Computed values

Formula & Space group & System & Functional & Result \\
\hline
Ti$_3$CN$_2$ (001) & #139 & 6.4 Å film & PBEsol & mean distance to the nearest neighbour 2.067 Å; distance between the film's outermost nuclei 4.341 Å; shortest distance between two atoms 2.016 Å \\
AlPt$_2$Ti$_2$As (100) & #31 & 5.8 Å film & PBEsol & mean distance to the nearest neighbour 2.518 Å; shortest distance between two atoms 2.432 Å \\
Zn$_2$CdMgO$_4$ (11-20) & #156 & 5.0 Å film & PBE & mean distance to the nearest neighbour 1.957 Å; distance between the film's outermost nuclei 3.783 Å; shortest distance between two atoms 1.892 Å \\
InBP$_2$ (11-20) & #156 & 7.3 Å film & PBE & mean distance to the nearest neighbour 2.100 Å; distance between the film's outermost nuclei 6.394 Å; shortest distance between two atoms 1.909 Å \\
GaInNAs & - & (11-20)-oriented film, about 7 Å thick (on the ordered crystal's own axes), with P for the outermost As & PBE & mean distance to the nearest neighbour 2.168 Å; height between the outermost atoms 6.683 Å; distance from a replaced site to the nearest atom of the rest of the film 2.520 Å \\
palladium(II) bromide & #166 & atomically thin sheet, 3 layers & rev-vdW-DF2 & mean distance to the nearest neighbour 2.642 Å; height between the outermost atoms 14.31 Å; mean spacing of the layers 5.682 Å \\
tantalum & - & (001)-oriented film, about 13 Å thick, with Fe for the outermost Ta & PBEsol & mean distance to the nearest neighbour 2.689 Å; height between the outermost atoms 10.45 Å; distance from a replaced site to the nearest atom of the rest of the film 2.565 Å \\
L10-ordered GaMn (101) & - & 10.9 Å film & PBE & mean distance to the nearest neighbour 2.634 Å; distance between the film's outermost nuclei 9.115 Å; shortest distance between two atoms 2.625 Å \\
TiZrSr$_2$O$_6$ (100) & #87 & 5.7 Å film & PBE & mean distance to the nearest neighbour 2.024 Å; distance between the film's outermost nuclei 4.819 Å; shortest distance between two atoms 1.776 Å \\
SnGe$_4$SeTe$_4$ (11-20) & #160 & 4.2 Å film & PBEsol & mean distance to the nearest neighbour 2.714 Å; distance between the film's outermost nuclei 2.374 Å; shortest distance between two atoms 2.540 Å \\
CoNiGeSi & P21 & (001) surface, 4.5 Å film & PBEsol & mean distance to the nearest neighbour 2.319 Å; distance between the film's outermost nuclei 3.225 Å; shortest distance between two atoms 2.272 Å \\
lanthanum copper oxytelluride (100) & #129 & 8.3 Å film & PBEsol & mean distance to the nearest neighbour 2.392 Å; distance between the film's outermost nuclei 6.515 Å; shortest distance between two atoms 2.210 Å \\